Q: What does DD-PBE0 on HSE06 geometries give for the point defect Os_i in Si (charge +1, spin 1/2, about D2d symmetry, nucleus: Os with 10 Si at 2.45 to 2.75 Å, part of the defect and with the most spin) (remark: sensitive to the k-mesh)?
A: The site spin magnetisation (Voronoi-cell integration) is 0.370 electrons.